First-principles data

compound & system & functional & Rh-O bond length to the leaving ligand in the reactant [angstrom] & total Wiberg-Mayer bond order to the leaving ligand & sum of Bader atomic charges over the leaving ligand in the reactant [e] & D_e to unrelaxed fragments [kJ mol⁻¹] \\
\hline
gas-phase reaction Rh(acac)(cod) → Rh(cod) + acac & acac: acetylacetonato, cod: 1,5-cyclooctadiene & PBE0-D3(BJ) & 2.040 & 0.68 & -0.64 & 493 \\